Simulation summary

| Compound | System | Theory | Remark | Excess specific resistance relative to the clean boundary [fΩ m²] | Sharvin-corrected specific resistance [fΩ m²] | ⟨R⟩ for electrons impinging from the (5 -14 3) grain [%] | ⟨R⟩ for electrons impinging from the (-5 -13 6) grain [%] | Area-normalised Landauer conductance, G/A [×10¹⁵ S/m²] |
|---|---|---|---|---|---|---|---|---|
| asymmetric coincidence-site-lattice boundary Σ23 (5 -14 3)/(-5 -13 6) in bcc Mo, misoriented by 40.5°, with interstitial C | MLIP stability rank 69/82 (rank 1 most stable), solute coverage 0.66 atoms/nm² | PBEsol + Landauer transport | the same calculation in r2SCAN missed its lab check on pure metals' clean boundaries | 0.032 | 0.923 | 54.0 | 53.4 | 0.5816 |